Calculated properties

Compound & System & Theory & Remark & Result \\
\hline
InGaZnO$_4$ in the amorphous phase & Ga atom (bonded to 4 O at 1.83 to 1.87 Å), non-defective cell, melt-quench realization 7 & r2SCAN meta-GGA & such values missed their lab check; a learned potential made the glass & ⁷¹Ga quadrupolar coupling constant C_Q -12.5 MHz; EFG asymmetry parameter η 0.69 \\
amorphous 1:4:1 indium-gallium-zinc oxide & Ga atom (bonded to 5 O at 1.91 to 2.12 Å), non-defective cell, melt-quench realization 2 & LAK on r2SCAN geometries & such values missed their lab check; a learned potential made the glass & ⁷¹Ga quadrupolar coupling constant C_Q 8.0 MHz \\
Ga$_2$O$_3$ in the amorphous phase & Ga atom (bonded to 4 O and 1 H; to 5 O without the defect; 1.92 Å from the defect) at an O vacancy holding two H (charge +2; as one H on metal and a hydroxyl; the missing O was bonded to 4 Ga; nearest metals Ga at 1.8 Å, Ga at 2.1 Å, Ga at 2.2 Å, Ga at 2.4 Å and Ga at 3.3 Å) & LAK on r2SCAN geometries & such values missed their lab check; a learned potential made the glass & ⁷¹Ga quadrupolar coupling constant C_Q 15.9 MHz \\
amorphous In-Ga-Zn oxide (In:Ga:Zn = 1:3:2) & Ga atom (bonded to 5 O; 2.65 Å from the defect) at interstitial H (charge -1; as a hydroxyl; nearest metals Zn at 2.2 Å, Ga at 2.5 Å, Ga at 2.7 Å, In at 2.8 Å and Ga at 3.0 Å) & HSE06 on r2SCAN geometries & such values missed their lab check; a learned potential made the glass; it may ionize in a larger cell; metals trap two of the electrons, and in HSE06 such forms are almost never as stable as charge +1; includes a lasting rearrangement of the glass & ⁷¹Ga quadrupolar coupling constant C_Q 23.4 MHz \\
amorphous 1:1:2 indium-gallium-zinc oxide & Ga atom (bonded to 4 O at 1.84 to 1.89 Å), non-defective cell, melt-quench realization 5 & r2SCAN meta-GGA & such values missed their lab check; a learned potential made the glass & ⁷¹Ga quadrupolar coupling constant C_Q -8.8 MHz; EFG asymmetry parameter η 0.85 \\
amorphous In-Ga oxide (In:Ga = 3:1) & Ga atom (bonded to 4 O; 2.95 Å from the defect) at interstitial H (charge +1; as a hydroxyl; nearest metals Ga at 2.5 Å, In at 2.7 Å, Ga at 2.9 Å, Ga at 3.2 Å and In at 3.2 Å) & HSE06 on r2SCAN geometries & such values missed their lab check; a learned potential made the glass & ⁷¹Ga quadrupolar coupling constant C_Q 20.9 MHz \\
amorphous 1:2:1 indium-gallium-zinc oxide & Ga atom (bonded to 4 O; 3.38 Å from the defect) at an O vacancy holding two H (charge 0; as two H on metals; the missing O was bonded to 1 In, 2 Ga and 1 Zn; nearest metals Ga at 1.8 Å, Ga at 2.1 Å, In at 2.1 Å, Zn at 2.6 Å and Zn at 3.6 Å) & r2SCAN meta-GGA & such values missed their lab check; a learned potential made the glass & ⁷¹Ga quadrupolar coupling constant C_Q -8.2 MHz; EFG asymmetry parameter η 0.56 \\
amorphous In-Ga oxide (In:Ga = 1:5) & Ga atom (neighbours O at 1.94, 1.96, 1.99 and 1.99 Å; H at 1.60 Å; nearest metal Ga at 2.96 Å; 1.6 Å from the defect) at interstitial H (charge -1; as H on metal; nearest metals Ga at 1.6 Å, In at 2.5 Å, Ga at 3.0 Å, Ga at 3.2 Å and Ga at 3.5 Å) & LAK on r2SCAN geometries & such values missed their lab check; a learned potential made the glass; usually not the lowest form at this charge; the sign means little, as η is near 1 & ⁷¹Ga quadrupolar coupling constant C_Q -28.5 MHz; EFG asymmetry parameter η 1 \\
amorphous oxide of Ga and Zn in the atomic ratio 5:1 & Ga atom (bonded to 3 O and 1 H; to 4 O without the defect; 1.84 Å from the defect) at an O vacancy holding two H (charge +2; as one H on metal and a hydroxyl; the missing O was bonded to 3 Ga; nearest metals Ga at 1.8 Å, Ga at 1.9 Å, Ga at 2.2 Å, Ga at 3.4 Å and Ga at 3.7 Å) & r2SCAN meta-GGA & such values missed their lab check; a learned potential made the glass & ⁷¹Ga quadrupolar coupling constant C_Q 47.1 MHz; EFG asymmetry parameter η 0.48 \\
amorphous oxide of Ga and Zn in the atomic ratio 2:1 & Ga atom (bonded to 4 O; 3.31 Å from the defect) at interstitial H (charge -1; as H on metal; nearest metals Ga at 1.6 Å, Ga at 2.1 Å, Ga at 2.9 Å, Zn at 3.1 Å and Zn at 3.2 Å) & HSE06 on r2SCAN geometries & such values missed their lab check; a learned potential made the glass; usually not the lowest form at this charge; includes a lasting rearrangement of the glass & ⁷¹Ga quadrupolar coupling constant C_Q 17.2 MHz \\
amorphous 2:3:1 indium-gallium-zinc oxide & Ga atom (bonded to 4 O; 2.32 Å from the defect) at an O vacancy (charge +2; the missing O was bonded to 1 In and 2 Ga; nearest metals In at 2.1 Å, Ga at 2.3 Å, Ga at 2.5 Å, Ga at 2.6 Å and Ga at 3.5 Å) & HSE06 on r2SCAN geometries & such values missed their lab check; a learned potential made the glass; the sign means little, as η is near 1 & ⁷¹Ga quadrupolar coupling constant C_Q 16.8 MHz \\
amorphous 1:3:6 indium-gallium-zinc oxide & Ga atom (bonded to 4 O; to 5 O without the defect; 2.27 Å from the defect) at an O vacancy (charge +2; the missing O was bonded to 1 Ga and 3 Zn; nearest metals Zn at 2.1 Å, Ga at 2.3 Å, Zn at 2.5 Å, Zn at 2.6 Å and Zn at 3.1 Å) & LAK on r2SCAN geometries & such values missed their lab check; a learned potential made the glass; includes a lasting rearrangement of the glass & ⁷¹Ga quadrupolar coupling constant C_Q 13.1 MHz \\
amorphous 3:2:1 indium-gallium-zinc oxide & Ga atom (neighbours O at 1.83, 1.85, 1.86 and 1.92 Å; nearest metal Zn at 2.79 Å; 2.92 Å from the defect) at interstitial H (charge +1; as a hydroxyl; nearest metals In at 2.5 Å, In at 2.7 Å, In at 2.7 Å, In at 2.9 Å and Ga at 2.9 Å) & HSE06 on r2SCAN geometries & such values missed their lab check; a learned potential made the glass; the sign means little, as η is near 1 & ⁷¹Ga quadrupolar coupling constant C_Q -16.5 MHz; EFG asymmetry parameter η 0.91 \\
amorphous oxide of Ga and Zn in the atomic ratio 1:5 & Ga atom (bonded to 4 O; 3.03 Å from the defect) at an O vacancy holding one H (charge +1; as H on metal; the missing O was bonded to 2 Ga and 1 Zn; nearest metals Ga at 1.7 Å, Zn at 1.8 Å, Ga at 3.0 Å, Zn at 3.5 Å and Zn at 3.5 Å) & HSE06 on r2SCAN geometries & such values missed their lab check; a learned potential made the glass; includes a lasting rearrangement of the glass; the sign means little, as η is near 1 & ⁷¹Ga quadrupolar coupling constant C_Q -12.7 MHz \\
amorphous oxide of In and Ga in the atomic ratio 1:1 & Ga atom (bonded to 4 O; 3.73 Å from the defect) at interstitial H (charge -1; as H on metal; nearest metals Ga at 1.6 Å, In at 1.8 Å, Ga at 3.3 Å, In at 3.3 Å and In at 3.5 Å) & HSE06 on r2SCAN geometries & such values missed their lab check; a learned potential made the glass; usually not the lowest form at this charge; includes a lasting rearrangement of the glass & ⁷¹Ga quadrupolar coupling constant C_Q -14.0 MHz \\